Computed values

C11H10O2 in P-1, triclinic
functional: r2SCAN+rVV10
me*: 13.00 m0

ZrFeRhGa in F-43m
functional: r²SCAN
ΔEf: -0.5 eV atom⁻¹